formula; system; method; remark; net p spin on the atom (in its PAW sphere) [electrons]
monoclinic HfO2; Os(Hf) center, charge +3, spin 1/2, about C1 symmetry, nucleus: O with 1 Os at 1.84 Å and 2 Hf at 2.31 Å, 1.84 Å from the atom with the most spin; HSE; -; 0.082
m-O2Zr; Ge(Zr)–Va(O) pair, charge +1, spin 1/2, on the O site with 3 Zr at a mean 2.09 Å, about C1 symmetry, nucleus: O with 1 Ge at 1.82 Å and 2 Zr at 2.07 to 2.18 Å, 1.82 Å from the atom with the most spin; HSE; this charge is never the stable one; 0.057